Computed values

crystal	space group	method	bulk modulus B [GPa]
BeV2O6	C2	PBEsol	52